Calculated properties

| crystal | case | method | remark | change in slab spin moment due to the molecular overlayer (ferromagnetic state) [μB per molecule] |
|---|---|---|---|---|
| clean Ni(111) single-crystal surface | ordered monolayer of the amine C6H7N (R-NH2 → RNH2*, R = phenyl), 3.85 molecules per nm², 2 per cell | optB88-vdW on rev-vdW-DF2 geometries | not checked against measurements; uncertain by about 0.2 μB | -0.2 |